DFT results

r2SCAN meta-GGA gives Cu2PdO4 (P-1, no. 2) (at 300 K) a κ_lat of 16 W/m·K, a lattice thermal conductivity κ_pure of isotopically pure material of 16 W/m·K, a lattice thermal conductivity including grain-boundary scattering (100 nm grains) of 9.3 W/m·K, a lattice thermal diffusivity of 5.0 mm²/s, a ρc_v of 3.09 MJ/(m³ K) and a heat-capacity-weighted mean anharmonic linewidth relative to frequency (%) of 1.3. r2SCAN+rVV10 predicts that BSeF (P3m1, no. 156) (at 600 K) has a phononic part of the thermal conductivity for heat flow along the crystallographic a axis of 8.6 W/m·K and a lattice thermal conductivity along [010] of 8.6 W/m·K. r2SCAN meta-GGA gives YSc3O6 (Ia-3, no. 206) (at 600 K) a κ_lat of 4.4 W/m·K, a lattice thermal conductivity κ_pure of isotopically pure material of 4.4 W/m·K, a lattice thermal conductivity including grain-boundary scattering (100 nm grains) of 3.3 W/m·K, a lattice thermal diffusivity of 1.4 mm²/s, a ρc_v of 3.06 MJ/(m³ K) and a heat-capacity-weighted mean anharmonic linewidth relative to frequency (%) of 3.7. r2SCAN meta-GGA gives CuPt-ordered Ga2AsP (R3m) (at 600 K) a κ_lat of 19 W/m·K, a lattice thermal conductivity κ_pure of isotopically pure material of 19 W/m·K, a lattice thermal conductivity including grain-boundary scattering (100 nm grains) of 8.7 W/m·K, a lattice thermal diffusivity of 9.9 mm²/s, a ρc_v of 1.88 MJ/(m³ K) and a heat-capacity-weighted mean anharmonic linewidth relative to frequency (%) of 1.3. r2SCAN+rVV10 gives VSe5 (Cmcm, no. 63) (at 300 K) (remark: metallic, and in good metals electrons carry most of the heat; the lattice part leaves out scattering by electrons, so may be too high) a κ_lat of 4.5 W/m·K, a lattice thermal conductivity κ_pure of isotopically pure material of 4.6 W/m·K, a lattice thermal conductivity including grain-boundary scattering (100 nm grains) of 3.4 W/m·K, a lattice thermal diffusivity of 2.7 mm²/s, a ρc_v of 1.64 MJ/(m³ K) and a heat-capacity-weighted mean anharmonic linewidth relative to frequency (%) of 1.8. r2SCAN meta-GGA gives Zn2Ge2AsP3 (C2, no. 5) (at 600 K) a κ_lat of 13 W/m·K, a lattice thermal conductivity κ_pure of isotopically pure material of 13 W/m·K, a lattice thermal conductivity including grain-boundary scattering (100 nm grains) of 5.5 W/m·K, a lattice thermal diffusivity of 6.4 mm²/s, a ρc_v of 1.96 MJ/(m³ K) and a heat-capacity-weighted mean anharmonic linewidth relative to frequency (%) of 1.7. r2SCAN meta-GGA gives BaSrSn (Pnma, no. 62) (at 600 K) a κ_lat of 0.56 W/m·K, a lattice thermal conductivity κ_pure of isotopically pure material of 0.56 W/m·K, a lattice thermal conductivity including grain-boundary scattering (100 nm grains) of 0.50 W/m·K, a lattice thermal diffusivity of 0.56 mm²/s, a ρc_v of 0.99 MJ/(m³ K) and a heat-capacity-weighted mean anharmonic linewidth relative to frequency (%) of 4.2. r2SCAN+rVV10 predicts that Al3Te3I (Pnma, no. 62) (at 300 K) has a phononic part of the thermal conductivity for heat flow along the crystallographic a axis of 0.66 W/m·K, a lattice thermal conductivity along [010] of 6.1 W/m·K and a phonon thermal conductivity parallel to c of 0.48 W/m·K. r2SCAN+rVV10 gives AuAsSe (Cm, no. 8) (at 600 K) (remark: metallic, and in good metals electrons carry most of the heat; the lattice part leaves out scattering by electrons, so may be too high) a κ_lat of 4.6 W/m·K, a lattice thermal conductivity κ_pure of isotopically pure material of 4.6 W/m·K, a lattice thermal conductivity including grain-boundary scattering (100 nm grains) of 3.4 W/m·K, a lattice thermal diffusivity of 2.5 mm²/s, a ρc_v of 1.83 MJ/(m³ K) and a heat-capacity-weighted mean anharmonic linewidth relative to frequency (%) of 2.0. r2SCAN+rVV10 predicts that CaLa2Se4 (I-42d, no. 122) (at 300 K) has a phononic part of the thermal conductivity for heat flow along the crystallographic a axis of 1.5 W/m·K, a lattice thermal conductivity along [010] of 1.5 W/m·K and a phonon thermal conductivity parallel to c of 1.5 W/m·K. r2SCAN+rVV10 gives GeSiAsP (P3m1, no. 156) (at 300 K) a phononic part of the thermal conductivity for heat flow along the crystallographic a axis of 62 W/m·K, a lattice thermal conductivity along [010] of 62 W/m·K and a phonon thermal conductivity parallel to c of 4.2 W/m·K. r2SCAN meta-GGA predicts that SrCeN2 (R-3m, no. 166) (at 300 K) has a κ_lat of 6.4 W/m·K, a lattice thermal conductivity κ_pure of isotopically pure material of 6.5 W/m·K, a lattice thermal conductivity including grain-boundary scattering (100 nm grains) of 4.8 W/m·K, a lattice thermal diffusivity of 3.0 mm²/s, a ρc_v of 2.15 MJ/(m³ K) and a heat-capacity-weighted mean anharmonic linewidth relative to frequency (%) of 3.5. r2SCAN+rVV10 gives Ba6TeS4 (Cmcm, no. 63) (at 300 K) (remark: metallic, and in good metals electrons carry most of the heat; the lattice part leaves out scattering by electrons, so may be too high) a κ_lat of 2.0 W/m·K, a lattice thermal conductivity κ_pure of isotopically pure material of 2.0 W/m·K, a lattice thermal conductivity including grain-boundary scattering (100 nm grains) of 1.5 W/m·K, a lattice thermal diffusivity of 1.8 mm²/s, a ρc_v of 1.12 MJ/(m³ K) and a heat-capacity-weighted mean anharmonic linewidth relative to frequency (%) of 1.4. r2SCAN meta-GGA gives CrSiAsO (Pmc2_1, no. 26) (at 300 K) a phononic part of the thermal conductivity for heat flow along the crystallographic a axis of 2.6 W/m·K, a lattice thermal conductivity along [010] of 2.1 W/m·K and a phonon thermal conductivity parallel to c of 2.5 W/m·K. As measured, MgSiO3 (enstatite, Pbca) has a thermal conductivity of 4.34 W/(m K) (293 K) and a thermal conductivity of 4.47 W/(m K) (293 K). r2SCAN meta-GGA predicts that protoenstatite (MgSiO3) (at 300 K) has a phononic part of the thermal conductivity for heat flow along the crystallographic a axis of 3.3 W/m·K, a lattice thermal conductivity along [010] of 3.8 W/m·K and a phonon thermal conductivity parallel to c of 8.8 W/m·K. r2SCAN+rVV10 predicts that Ca2MgBiSb (Cmc2_1, no. 36) (at 300 K) has a κ_lat of 1.2 W/m·K, a lattice thermal conductivity κ_pure of isotopically pure material of 1.2 W/m·K, a lattice thermal conductivity including grain-boundary scattering (100 nm grains) of 0.82 W/m·K, a lattice thermal diffusivity of 0.88 mm²/s, a ρc_v of 1.32 MJ/(m³ K) and a heat-capacity-weighted mean anharmonic linewidth relative to frequency (%) of 3.1. r2SCAN meta-GGA gives SrHo2S4 (Pnma, no. 62) (at 600 K) a phononic part of the thermal conductivity for heat flow along the crystallographic a axis of 0.81 W/m·K, a lattice thermal conductivity along [010] of 1.9 W/m·K and a phonon thermal conductivity parallel to c of 1.1 W/m·K. r2SCAN+U gives LiFe(PO4)(OH) (P-1) (at 600 K) a κ_lat of 3.0 W/m·K, a lattice thermal conductivity κ_pure of isotopically pure material of 3.0 W/m·K, a lattice thermal conductivity including grain-boundary scattering (100 nm grains) of 2.6 W/m·K, a lattice thermal diffusivity of 0.85 mm²/s, a ρc_v of 3.55 MJ/(m³ K) and a heat-capacity-weighted mean anharmonic linewidth relative to frequency (%) of 7.3. r2SCAN meta-GGA predicts that Mg2AlO2(BO3) (Pbam, no. 55) (at 600 K) has a phononic part of the thermal conductivity for heat flow along the crystallographic a axis of 8.2 W/m·K, a lattice thermal conductivity along [010] of 6.2 W/m·K and a phonon thermal conductivity parallel to c of 14 W/m·K. r2SCAN meta-GGA predicts that K2SmMoO4(PO4) (Ibca, no. 73) (at 300 K) has a phononic part of the thermal conductivity for heat flow along the crystallographic a axis of 0.68 W/m·K, a lattice thermal conductivity along [010] of 0.66 W/m·K and a phonon thermal conductivity parallel to c of 0.69 W/m·K. r2SCAN meta-GGA gives ZrFeIrAl (F-43m, no. 216) (at 600 K) a κ_lat of 7.5 W/m·K, a lattice thermal conductivity κ_pure of isotopically pure material of 7.6 W/m·K, a lattice thermal conductivity including grain-boundary scattering (100 nm grains) of 5.4 W/m·K, a lattice thermal diffusivity of 2.7 mm²/s, a ρc_v of 2.74 MJ/(m³ K) and a heat-capacity-weighted mean anharmonic linewidth relative to frequency (%) of 0.97. r2SCAN meta-GGA predicts that melanothallite (Cu2OCl2) (at 300 K) has a κ_lat of 4.2 W/m·K, a lattice thermal conductivity κ_pure of isotopically pure material of 4.2 W/m·K, a lattice thermal conductivity including grain-boundary scattering (100 nm grains) of 3.2 W/m·K, a lattice thermal diffusivity of 2.0 mm²/s, a ρc_v of 2.06 MJ/(m³ K) and a heat-capacity-weighted mean anharmonic linewidth relative to frequency (%) of 2.0. r2SCAN meta-GGA gives CdZnS2 (Pmc21) (at 300 K) a κ_lat of 11 W/m·K, a lattice thermal conductivity κ_pure of isotopically pure material of 12 W/m·K, a lattice thermal conductivity including grain-boundary scattering (100 nm grains) of 4.9 W/m·K, a lattice thermal diffusivity of 6.5 mm²/s, a ρc_v of 1.70 MJ/(m³ K) and a heat-capacity-weighted mean anharmonic linewidth relative to frequency (%) of 1.1. r2SCAN meta-GGA gives BeAl2O4 (Pnma) (at 600 K) a phononic part of the thermal conductivity for heat flow along the crystallographic a axis of 9.0 W/m·K, a lattice thermal conductivity along [010] of 14 W/m·K and a phonon thermal conductivity parallel to c of 15 W/m·K.